At the r2SCAN ΔSCF on r2SCAN+rVV10 geometries level, a surface Ru atom (bonded to 9 Ru, and to Al of the adsorbate; level with the adsorbate-free surface's top heavy atom) beside the adsorbed product of the step AlMe3 → AlMe2* + Me* on pristine Ru(0001) (coverage 0.99 per nm²) (remark: its lab check passed, but had no case like this; the product may have lower forms) shows a BE(Ru 3d5/2) relative to the Fermi edge with single-line experimental calibration of 279.54 eV, a Ru 3d5/2 BE shift from the substrate signal of -0.46 eV, a ΔBE_initial(Ru 3d5/2) vs. substrate peak of -0.43 eV and a Ru 3d5/2 final-state shift vs. the substrate line of -0.03 eV. According to r2SCAN, hexagonal tungsten carbide (No. 187) (WC-type structure, in shear on (10-10) along [-12-10], other stresses relaxed) has a relative volume change at 21% shear strain of 1.3 %, a relative volume change at 24.5% shear strain of 1.6 %, a relative volume change at 28% shear strain of 1.8 % and a relative volume change at 31.5% shear strain of 1.8 %. According to transition-state theory on r2SCAN+rVV10, the reaction [CH3O3S]* + Hf(NMe2)4 → NMe2* + [CH3O3S]Hf(NMe2)3 (Hf(NMe2)4 = tetrakis(dimethylamido)hafnium) at a full inhibitor layer of methanesulfonic acid (bound by MeSO3H + OH* → CH3SO3* + H2O; 3.4 per nm²), less one molecule per cell, on amorphous SiO2 with 4.1 OH per nm² (1.45 nm² cell, gas at 10 Pa) (remark: not checked against measurements; a higher saddle may lie on the way; an unconfirmed saddle; one patch of a glass that a learned potential made; the separated products may be too high; the slab has a lower form; with estimated vibrations) has a log10(net TOF / s⁻¹) at 150 °C, without competing reactions of 1.0, a log10(net TOF / s⁻¹) at 250 °C, without competing reactions of 0.0 and a log10(net TOF / s⁻¹) at 350 °C, without competing reactions of -0.7. According to RPBE//rev-vdW-DF2, the reaction Ta(N(CH3)2)5* → Ta(N(CH3)2)4* + N(CH3)2* on N-terminated ε-TaN(10-11) (remark: this method puts whole depositions too far uphill) has a reaction energy with each species adsorbed separately of -2.86 eV. According to B2GP-PLYP-D3(BJ)//ωB97X-D3(BJ), gaseous TaFCl4 (name: tetrachlorofluorotantalum) (remark: not checked against measurements) has an ionisation energy (vertical) of 11.47 eV, an adiabatic ionization energy (AIE) of 10.46 eV, an EA_v of 1.75 eV, an adiabatic electron affinity of 2.39 eV and a vertical detachment energy of the anion of 2.71 eV. At the r2SCAN+rVV10//rev-vdW-DF2 level, SiI2 adsorbed on the Si-terminated C54 TiSi2(111) surface (remark: the same calculation in rev-vdW-DF2 missed its lab check on binding energies; some starts fell apart, so it may be short-lived) shows an adsorption free energy in the harmonic approximation at 200 °C and 10 Pa of -1.07 eV, an adsorption free energy in the harmonic approximation at 300 °C and 10 Pa of -0.80 eV and an adsorption free energy in the harmonic approximation at 400 °C and 10 Pa of -0.54 eV. According to HSE06-D3(BJ)//r2SCAN+rVV10, the reaction [C5H7O2]* + Ru(EtCp)(dmpd) → dmpd* + [C5H7O2]Ru(EtCp) (Ru(EtCp)(dmpd) = (2,4-dimethylpentadienyl)(ethylcyclopentadienyl)ruthenium) at a full inhibitor layer of acetylacetone (enol) (bound by Hacac + NH2* → C5H7O2* + NH3; 3.4 per nm²) on a-Si3N4 with an areal density of 4.3 per nm² for NH2 and 4.3 per nm² for NH (1.16 nm² cell) (remark: not checked against measurements; a structure isn't fully relaxed; from a constrained structure, not a true saddle; its edge-sharing tetrahedra may be unusually reactive; one patch of a glass that a learned potential made; the slab has a lower form) has a TS energy relative to separated reactants of 7.80 eV and an activation energy E_a referenced to the adsorbed state of 8.55 eV. At the r2SCAN-D4//ωB97X-D3(BJ) level, gaseous ZrMeF3 (name: trifluoro(methyl)zirconium) (remark: not checked against measurements) shows an ionisation energy (vertical) of 10.45 eV, an adiabatic ionization energy (AIE) of 9.53 eV, an adiabatic electron affinity of 0.37 eV and a vertical detachment energy of the anion of 1.39 eV.